* (111) Pt3La2Ge surface [Pmm2], outermost layer half a plane of Pt, subsurface PtGe: DFT (r2SCAN) work function 3.87 eV
* (001) CoFe5Ge6 surface [P2/m], outermost layer FeGe, subsurface Ge and 2 Fe: DFT (r2SCAN) work function 4.46 eV
* (10-11) Al7Ag2Y3 surface [R-3m], outermost layer Y, subsurface Al: DFT (r2SCAN) work function 3.40 eV
* La2Rh2CuGe3 [Amm2], (100) surface, ending in LaRhCuGe over LaRhGe2: DFT (r2SCAN) work function 3.40 eV
* Cr5B3 [I4/mcm], (110) surface, ending in half a plane of Cr over B: DFT (r2SCAN) work function 4.44 eV; vs experiment: Cr5B3 (I4/mcm): work function = 2.74 eV (298 K)
* (20-1) Zn4Ba3Si2 surface [C2/m], outermost layer Ba, subsurface Zn: DFT (r2SCAN) work function 2.05 eV
* (10-1) Ni4Ge3Si surface [Pm], outermost layer half a plane of Ge, subsurface Ge and Si: DFT (r2SCAN) work function 4.78 eV
* (010) Al3Cu3Zr2Sc surface [Amm2], outermost layer Al, subsurface Cu: DFT (r2SCAN) work function 4.56 eV